{"formula": "AlSb", "sg": "F-43m", "case": "(110) surface, 13.2 Å film", "expt.": "electron affinity 3.65 eV (single crystal, (110) face, photoelectric threshold minus gap)", "xc": "GGA-PBE", "E_vac − E_CBM [eV]": 4.1}
{"formula": "zinc-blende gallium(III) nitride", "case": "(1 1 0) facet, 4.8 Å thin film", "expt.": "GaN (P63mc): electron affinity 4.11 eV (n-type)", "xc": "GGA-PBE", "E_vac − E_CBM [eV]": 4.3}
{"formula": "Ge6Si", "sg": "C2/m", "case": "(1 0 0) facet, slab thickness 16.3 Å, H-passivated", "xc": "GGA-PBE", "E_vac − E_CBM [eV]": 3.9}
{"formula": "CdP2", "sg": "Pna21", "case": "(010) surface, 11.0 Å film", "xc": "GGA-PBE", "E_vac − E_CBM [eV]": 3.9}
{"formula": "Zn5SeTe4", "sg": "R3m", "case": "(11-20) facet, 6.4 Å thin film", "xc": "r2SCAN+D3(BJ)", "E_vac − E_CBM [eV]": 3.6}
{"formula": "TiGeO4", "sg": "Cmmm", "case": "(0 1 0) facet, 6.4 Å thin film", "xc": "GGA-PBE", "E_vac − E_CBM [eV]": 6.3}
{"formula": "GeSiC2", "sg": "R3m", "case": "(11-20) surface, 7.9 Å film, hydrogen-capped", "xc": "GGA-PBEsol", "E_vac − E_CBM [eV]": 2.7}
{"formula": "hexagonal diamond silicon", "case": "(0001) facet, slab thickness 19.1 Å, H-passivated", "xc": "GGA-PBEsol", "E_vac − E_CBM [eV]": 3.9}
{"formula": "HfPt2Se6", "sg": "C2/m", "case": "sheet, 1 monolayer", "xc": "PBE+D3(BJ)", "E_vac − E_CBM [eV]": 4.4}
{"formula": "SnPtS2Se2", "sg": "C2/m", "case": "sheet, 1 layer", "xc": "r2SCAN+rVV10+SOC", "E_vac − E_CBM [eV]": 4.8}
{"formula": "MgCdSSe", "sg": "P3m1", "case": "(11-20) facet, 4.2 Å thin film", "xc": "HSE06@PBE", "E_vac − E_CBM [eV]": 3.3}
{"formula": "wurtzite AlAs", "sg": "P63mc", "case": "(10-10) surface, 14.0 Å film", "expt.": "AlAs (zincblende, F-43m): electron affinity 3.5 eV (298 K)", "xc": "GGA-PBE", "E_vac − E_CBM [eV]": 3.8}
{"formula": "AgNO2 (silver nitrite)", "sg": "Imm2", "case": "sheet, 5 layers thick", "xc": "optB86b-vdW", "E_vac − E_CBM [eV]": 5.7}
{"formula": "r-boron nitride", "sg": "R3m", "case": "sheet, 2 layers thick", "expt.": "BN (cubic, F-43m): electron affinity -0.3 eV", "xc": "DFT-LDA", "remark": "doubtful", "E_vac − E_CBM [eV]": 1.8}
{"formula": "AgHF2 (silver hydrogen fluoride)", "sg": "R-3m", "case": "(11-20) facet, 7.4 Å thin film", "xc": "HSE06@PBE", "E_vac − E_CBM [eV]": 3.7}
{"formula": "rhombohedral bismuth(III) selenide", "case": "sheet, 3 layers thick", "xc": "HSE03", "E_vac − E_CBM [eV]": 5.1}